DFT results

Calculations on Cu$_5$Sc (space group F$\bar{4}$3m) with HSE yield a near-Fermi-level density of states (DOS, window half-width ≈ 0.2 eV) of 0.450 states/eV per atom.
Calculations on Al$_4$GaInPd$_4$ (space group C2/m) (at 3 GPa) with HISS yield a near-Fermi-level density of states (DOS, window half-width ≈ 0.2 eV) of 0.201 states/eV per atom.
With optB88-vdW, we obtain for CrNb$_3$V$_2$ (space group Cmmm) (+3.6% biaxial strain in the (001) plane) a near-Fermi-level density of states (DOS, window half-width ≈ 0.2 eV) of 1.405 states/eV per atom.
Calculations on Si$_3$Y$_2$ (space group Fdd2) (on the lattice of Sc2Si3) with vdW-DF-cx yield a near-Fermi-level density of states (DOS, window half-width ≈ 0.2 eV) of 0.340 states/eV per atom.
Calculations on AgSr$_2$ (space group I4/mmm) with WC (remark: doubtful) yield a near-Fermi-level density of states (DOS, window half-width ≈ 0.2 eV) of 0.969 states/eV per atom.
Calculations on NTi (space group P$\bar{6}$m2) (on the lattice of MoN) with AM05+SOC yield a near-Fermi-level density of states (DOS, window half-width ≈ 0.2 eV) of 0.718 states/eV per atom, a highest spin magnetic moment among all atomic sites of 0.409 μB and a maximum on-site orbital magnetic moment (absolute value) of 0.007 μB.
With GGA-PBEsol, we obtain for C$_4$SiTaV$_2$ (space group P3m1) (+2% biaxial strain in the (10-10) plane) a near-Fermi-level density of states (DOS, window half-width ≈ 0.2 eV) of 0.627 states/eV per atom, an energy difference ΔE with respect to the unstrained lattice of 10.47 meV/atom and a mean in-plane stress (negative in compression) of 7.096 GPa.
With DFT-LDA, we obtain for Heusler Cu$_2$InY (space group Fm$\bar{3}$m) a near-Fermi-level density of states (DOS, window half-width ≈ 0.2 eV) of 0.331 states/eV per atom and a Fermi velocity averaged over the Fermi surface of 6.865 10⁵ m/s.